Computed values

Crystal & System & Theory & Remark & Ru-N distance at the transition state (a bond that the reaction forms) [Å] & Ru-C distance at the transition state (a bond that the reaction breaks) [Å] & Lower bound on the transition state's imaginary frequency [cm-1] & Zero-point correction to the transition-state energy (relative to the separated reactants) [eV] \\
\hline
a-Si3N4 with 4.3 NH2/nm² and 4.3 NH/nm² & reaction Ru(chd)(CO)3 → Ru(chd)(CO)2* + CO (Ru(chd)(CO)3 = tricarbonyl(1,3-cyclohexadiene)ruthenium), cell footprint 1.16 nm² & r2SCAN+rVV10 & one patch of a glass that a learned potential made; the slab has a lower form & 2.78 & 2.69 & 114 & -0.04 \\